First-principles data

| compound | space group | functional | result |
|---|---|---|---|
| trigonal Al3P2As | P3m1 | DFT (PBEsol) | C13 43.66 GPa; C33 157.9 GPa; C44 38.53 GPa; Hill-averaged Poisson ratio 0.273; empirically predicted hardness HV 6.612 GPa; longitudinal sound velocity vl (polycrystalline) 7.023 km s⁻¹ |
| tetragonal Al2TeSe4 | I4/m | DFT (PBEsol) | C13 12.21 GPa; C33 89.06 GPa; C44 19.61 GPa; Hill-averaged Poisson ratio 0.148; longitudinal sound velocity vl (polycrystalline) 3.358 km s⁻¹; vt (polycrystal) 2.158 km s⁻¹ |